DFT-r2SCAN run on Zn11Pb (I41/amd), (210) surface finished: workfunction = 4.05 eV
DFT-r2SCAN run on tetragonal palladous oxide, (101) facet finished: workfunction = 5.22 eV
DFT-r2SCAN run on TiWRe2 (R-3m), (0001) surface finished: workfunction = 3.76 eV
DFT-r2SCAN run on hexagonal Mo₂Zn₃Ga (P6₃/mmc, no. 194), (101̄0) facet, alternative termination finished: workfunction = 4.42 eV